Simulation summary

compound; case; functional; remark; result
c-boron nitride; Mg-Mg pair (MgB–MgB), in its lowest form at each charge; DD-r²SCAN; not checked against measurements; "relaxation volume ΔV_rel of the 0 charge state 19.8 Å³; lowest (most negative or least positive) strain derivative of the formation energy among defect orientations, (001) biaxial tension, q = 0 -838 meV/%; (dE_f/dε_∥)_max over orientations, (001) biaxial strain, tension positive, q = 0 -712 meV/%; minimum ∂E_form/∂ε over orientations, uniaxial tension along [110] with lateral relaxation, charge state 0 -447 meV/%; highest slope of formation energy vs. tensile strain among defect orientations, uniaxial stress along [110], charge 0 -271 meV/%"
bare Ge(100), with buckled dimers (p(2×2)); band of the umbrella of CH3 bonded to Si (3 modes per cell) at the reacting site after the step SiMe3(NMe2) → SiMe3* + NMe2*, 1.3 nm² cell; r²SCAN+rVV10; "not checked against measurements; the product may have lower forms"; infrared intensity per cell for polarization perpendicular to the surface 6.5 km/mol
a single Zr adatom on Pd(100); -; RPBE; "the same calculation in r2SCAN+rVV10 missed its lab check on barriers; the program warned about an electronic state; the slab's magnetism may be an artefact"; "hopping barrier along the easiest diffusion direction 1.192 eV; activation barrier for atomic exchange between the adatom and the surface layer 0.376 eV"
P in place of Al at the Al3Sc(111)/AlN(000-1) (wurtzite, N-terminated) coincidence interface; most stable site, one solute atom per 1.16 nm², matched at 4:13 surface cells, rotated by 13.9°, AlN strained by 3.2% and 3.2%; DFT (r2SCAN); an idealized interface, with no sites tried inside the AlN; "r_min(P–Al) measured from the solute 2.43 Å; r_min(P–Sc) measured from the solute 2.64 Å; Voronoi atomic volume of segregated P 18.0 Å³"